[r2SCAN+DMFT on the frontier bands at 600 K, paramagnetic] tetragonal rutile VO2, bands: r2scan, kelvin: 600: paramagnet's gap by DMFT on the frontier bands = 0.0 eV [experiment: VO2 (monoclinic): band gap 0.7 eV (semiconducting phase below 68 C)]